DFT results

With RPBE ΔSCF on r²SCAN+rVV10 geometries, we obtain for a surface Ru atom (bonded to 6 Al and 4 Ru, and to Zn of the adsorbate; 0.1 Å above the adsorbate-free surface's top heavy atom; one of 2 alike) beside intact adsorbed ZnMe2 on bare, unpassivated (110) RuAl (adsorption density 1.00 nm⁻²) (remark: its lab check passed, but had no case like this; at best metastable, as a reacted form is lower) a core-level Ru 3d5/2 binding-energy shift (relative to the substrate's own line) of 0.11 eV.